Q: What does r²SCAN+rVV10 give for the etch step (*Si)2(*SiF)SiF + HF(g) → (*Si)2SiF2 + *SiHF (HF breaking the Si-Si dimer bond; doped with P; P in place of a subsurface Si, two bonds from the site) on Si(100)-(2×1), with one F on each dimer atom (1.18 nm² cell) (remark: this method missed its lab check on barriers; a state is metallic, and so sensitive to the k-mesh; for very heavy doping, and the dopant's effect is uncertain by about 0.1 eV)?
A: The Ea (from the adsorbed state) is 1.55 eV, the transition state energy ETS referenced to the free reactants is 1.14 eV and the ΔE‡_rev is 2.69 eV.

Q: What does RPBE//r²SCAN+rVV10 give for the etch step (*O)2SiF2 + Cl2(g) → (*O)SiClF2 + *OCl (Cl2 breaking the Si-O back bond; once the site has reacted with 1 HF) on a-SiO2 (4.1 OH/nm²) (at the Si that starts bonded to F at 1.57, F at 1.58, O at 1.61 and O at 1.61 Å, whose 1.61 Å bond breaks, 1.45 nm² cell) (remark: r2SCAN+rVV10 missed its lab check on barriers; a lower path may exist; one patch of a glass that a learned potential made; one site of one small amorphous model; the surface is metastable, as it has a lower form)?
A: The Ea (from the adsorbed state) is 2.61 eV, the transition state energy ETS referenced to the free reactants is 2.72 eV, the ΔE‡_rev is 1.73 eV and the overall forward barrier (maximum energy rise between any two states in reaction order) is 2.72 eV.